DyCo2Ge2 in I4/mmm | r2SCAN meta-GGA | reflectance (450 nm) 43 % | reflectance (550 nm) 42 % | reflectance (633 nm) 45 % | reflectance (650 nm) 45 %
LaSc5Sb6 in C2/m, no. 12 | r²SCAN+rVV10 | reflectance (450 nm) 43 % | reflectance (550 nm) 43 % | reflectance (633 nm) 44 % | reflectance (650 nm) 44 %
Pd2Ag6Au in P42/mnm, no. 136 | r2SCAN meta-GGA | reflectance (450 nm) 52 % | reflectance (550 nm) 57 % | reflectance (633 nm) 62 % | reflectance (650 nm) 63 %
Ho3Pd2Ga9 in Immm, no. 71 | r2SCAN meta-GGA | reflectance (450 nm) 58 % | reflectance (550 nm) 61 % | reflectance (633 nm) 63 % | reflectance (650 nm) 63 %
Zr3Pt2 in P4/mbm, no. 127 | r2SCAN meta-GGA | reflectance (450 nm) 49 % | reflectance (550 nm) 57 % | reflectance (633 nm) 62 % | reflectance (650 nm) 62 %
FeNi in C2/m, no. 12 | r2SCAN meta-GGA | reflectance (450 nm) 59 % | reflectance (550 nm) 61 % | reflectance (633 nm) 61 % | reflectance (650 nm) 61 %
La4RuSeS2 in P2/m, no. 10 | r²SCAN+rVV10 | reflectance (450 nm) 35 % | reflectance (550 nm) 35 % | reflectance (633 nm) 32 % | reflectance (650 nm) 33 %
La2Pt4AgSb3 in P-4m2, no. 115 | r2SCAN meta-GGA | reflectance (450 nm) 47 % | reflectance (550 nm) 46 % | reflectance (633 nm) 46 % | reflectance (650 nm) 47 %
ErRu2Ge2 in I4/mmm, no. 139 | r2SCAN meta-GGA | reflectance (450 nm) 41 % | reflectance (550 nm) 43 % | reflectance (633 nm) 47 % | reflectance (650 nm) 47 %
TiNi5Sb in P4/mmm, no. 123 | r2SCAN meta-GGA | reflectance (450 nm) 61 % | reflectance (550 nm) 67 % | reflectance (633 nm) 69 % | reflectance (650 nm) 70 %
Ca2Ni3Si5 in Ibam, no. 72 | r2SCAN meta-GGA | reflectance (450 nm) 41 % | reflectance (550 nm) 43 % | reflectance (633 nm) 51 % | reflectance (650 nm) 52 %
PdCu4Ag in Cmmm, no. 65 | r2SCAN meta-GGA | reflectance (450 nm) 57 % | reflectance (550 nm) 63 % | reflectance (633 nm) 66 % | reflectance (650 nm) 67 %
MgCuGe in I4/mmm, no. 139 | r2SCAN meta-GGA | reflectance (450 nm) 42 % | reflectance (550 nm) 45 % | reflectance (633 nm) 55 % | reflectance (650 nm) 57 %
Y3Pd4Ge4 in Immm, no. 71 | r2SCAN meta-GGA | reflectance (450 nm) 46 % | reflectance (550 nm) 46 % | reflectance (633 nm) 46 % | reflectance (650 nm) 46 %
Pd3Ag2Sb2 in R-3m | r2SCAN meta-GGA | reflectance (450 nm) 45 % | reflectance (550 nm) 55 % | reflectance (633 nm) 61 % | reflectance (650 nm) 61 %
Y3Ni3Al in Cmcm, no. 63 | r2SCAN meta-GGA | reflectance (450 nm) 53 % | reflectance (550 nm) 55 % | reflectance (633 nm) 55 % | reflectance (650 nm) 56 %